With r²SCAN+rVV10, we obtain for Cs₄AuSF [I4mm] an electron density of states mass of 3.0 m_e, an effective density of conduction states at 300 K of 1.3e+20 per cm³, a distance to the next conduction band of 1.16 eV, a hole mass of 7.5 m_e, a hole density of states mass of 12 m_e and an effective density of valence states at 300 K of 1e+21 per cm³.
With r²SCAN+rVV10, we obtain for Na5BiSe4 [Immm] an electron density of states mass of 0.97 m_e, an effective density of conduction states at 300 K of 2.4e+19 per cm³, a distance to the next conduction band of 1.06 eV, a hole mass of 0.92 m_e, a hole density of states mass of 3.5 m_e and an effective density of valence states at 300 K of 1.6e+20 per cm³.
Calculations on Na₂USnS₄ (sodium uranium tin sulfide) [P2/m] with r2SCAN yield an electron density of states mass of 6.2 m_e, an effective density of conduction states at 300 K of 3.8e+20 per cm³, a distance to the next conduction band of its spin of 0.07 eV, a hole mass of 2.3 m_e, a hole density of states mass of 5.6 m_e and an effective density of valence states at 300 K of 3.3e+20 per cm³.
With r²SCAN+U, we obtain for LaCuFeO₄(O₂) [P1] an electron density of states mass of 19 m_e, an effective density of conduction states at 300 K of 2.1e+21 per cm³, a distance to the next conduction band of its spin of 0.17 eV, a hole mass of 6.7 m_e, a hole density of states mass of 13 m_e and an effective density of valence states at 300 K of 1.2e+21 per cm³.
With r2SCAN, we obtain for BiAm3Sn4O14 [R-3m] an electron density of states mass of 4.7 m_e, an effective density of conduction states at 300 K of 2.6e+20 per cm³, a distance to the next conduction band of its spin of 0.06 eV, a distance to the conduction bottom of the other spin of 1.08 eV, a hole mass of 4.8 m_e and a hole density of states mass of 4.5 m_e.
Calculations on K₂Tl₂Se₂S [C2/m] with r²SCAN+rVV10 yield an electron density of states mass of 0.57 m_e, an effective density of conduction states at 300 K of 1.1e+19 per cm³, a distance to the next conduction band of 1.72 eV, a hole mass of 0.46 m_e, a hole density of states mass of 1.8 m_e and an effective density of valence states at 300 K of 6.3e+19 per cm³.
Calculations on Y₂CoF₈ (yttrium cobalt fluoride) [C2/m] with r²SCAN+U yield an electron density of states mass of 11 m_e, an effective density of conduction states at 300 K of 8.7e+20 per cm³, a distance to the next conduction band of its spin of 1.03 eV, a distance to the conduction bottom of the other spin of 1.54 eV, a hole density of states mass of 22 m_e and an effective density of valence states at 300 K of 2.5e+21 per cm³.
With r²SCAN+rVV10, we obtain for C14H10ClNO6 [P-1] an electron density of states mass of 5.4 m_e, an effective density of conduction states at 300 K of 3.1e+20 per cm³, a distance to the next conduction band of 0.06 eV, a hole mass of 8.3 m_e, a hole density of states mass of 6.6 m_e and an effective density of valence states at 300 K of 4.3e+20 per cm³.
Calculations on Cs2U(PO4)2 [P-3m1] with r²SCAN+U yield an electron density of states mass of 11 m_e, an effective density of conduction states at 300 K of 8.7e+20 per cm³, a distance to the next conduction band of its spin of 0.01 eV, a distance to the conduction bottom of the other spin of 0.76 eV, a hole mass of 9.7 m_e and a hole density of states mass of 5.1 m_e.
With r2SCAN, we obtain for La₃AgO₆ (lanthanum silver oxide) [P2/m] an electron density of states mass of 2.6 m_e, an effective density of conduction states at 300 K of 1e+20 per cm³, a distance to the next conduction band of 3.39 eV, a hole mass of 2.4 m_e, a hole density of states mass of 2.8 m_e and an effective density of valence states at 300 K of 1.2e+20 per cm³.
Calculations on TlY(SO4)2 [C2/m] with r2SCAN yield an electron density of states mass of 0.73 m_e, an effective density of conduction states at 300 K of 1.6e+19 per cm³, a distance to the next conduction band of 0.33 eV, a hole mass of 5.3 m_e, a hole density of states mass of 7.5 m_e and an effective density of valence states at 300 K of 5.2e+20 per cm³.
With r²SCAN+rVV10, we obtain for C₁₃H₁₅CuN₃O₅ [Pc] an electron density of states mass of 15 m_e, an effective density of conduction states at 300 K of 1.5e+21 per cm³, a distance to the next conduction band of its spin of 0.56 eV, a hole density of states mass of 13 m_e, an effective density of valence states at 300 K of 1.2e+21 per cm³ and a distance to the next valence band of its spin of 0.29 eV.